First-principles data

We ran DFT-r2SCAN on BaSrPt10 (Pmmm, No. 47) and found that its width of hyperbolic range is 0.00 eV and its mean interband ε2 from 800 to 2500 nm is 49.

We ran DFT-r2SCAN on MgNi2IrB (P4/mmm, No. 123) and found that its colour CIELAB (L*) is 80, its colour CIELAB (a*) is -1, its colour CIELAB (b*) is 5 and its colour CIELAB (C*) is 5.

We ran DFT-r2SCAN on LaIrIn4 (Pmma) and found that its states at the Fermi level is 0.26 per eV per atom.

We ran r2SCAN+rVV10 shifted to the HSE06 gap on Cs2Cu2US4 (C2/m) and found that its computed onset above band gap is 0.15 eV, its onset of direct absorption at 10 per μm is 2.63 eV, its direct absorption at 589 nm is 0.25 per μm and its efficiency of an ideal solar cell 0.5 μm thick by direct absorption is 19.2 %.

We ran DFT-r2SCAN on ScAuZnGa (F-43m) and found that its electrons per atom (filled shells, Sc 3d) is 2.1, its band centre from the Fermi level (filled shells, Sc 3d) is -2.64 eV, its electrons per atom (filled shells, Au 5d) is 9.6, its band centre from the Fermi level (filled shells, Au 5d) is -5.42 eV, its electrons per atom (filled shells, Zn 3d) is 10 and its band centre from the Fermi level (filled shells, Zn 3d) is -7.87 eV.

We ran DFT-r2SCAN on MoPt2 (I4/mmm, No. 139) and found that its unscreened plasma energy of free electrons is 7.00 eV, its least unscreened plasma energy over polarisations is 4.92 eV, its lowest plasmon is 13.14 eV, its plasmonic quality −ε1/ε2 at 633 nm is 0.48, its sunlight absorbed by an opaque piece is 29 % and its daylight through a 10 nm film is 16 %.

When NaFeTiTe3 (P-1) is calculated with DFT-r2SCAN, the net magnetic moment is 0.00 μB per atom.

We ran r2SCAN+U on Ca2FeAl2Si3O13 (P2_1/m, No. 11) and found that its electron density of states mass is 12 m_e, its effective density of conduction states at 300 K is 1e+21 per cm³, its distance to the next conduction band of its spin is 0.10 eV, its hole mass is 41 m_e, its hole density of states mass is 9.6 m_e and its effective density of valence states at 300 K is 7.5e+20 per cm³.

When SrReCl6 (R-3) is calculated with r2SCAN+rVV10 shifted to the HSE06 gap, the refractive index at long wavelengths is 1.92, the electronic permittivity is 3.69, the refractive index at 589 nm is 1.99, the birefringence at long wavelengths is 0.006, the birefringence at 589 nm is 0.013 and the Abbe number is 17.

We ran r2SCAN+rVV10 on LaCuSnSe3 (Cmcm, No. 63) and found that its formation energy is -1.11 eV per atom.

We ran DFT-r2SCAN on NaLaCo4P4 (P4/mmm, No. 123) and found that its field gradient Vzz (Na) is -0.44 ×10²¹ V/m², its field gradient's asymmetry (Na) is 0.00, its quadrupole coupling size (Na) is 1.10 MHz, its highest NQR line (Na) is 0.548 MHz, its field gradient Vzz (La) is -4.29 ×10²¹ V/m² and its field gradient's asymmetry (La) is 0.00.

We ran DFT-r2SCAN on La5Sc4 (I4/mmm) and found that its log moment slope with log volume is 2.43 and its hydrostatic bulk modulus is 32.1 GPa.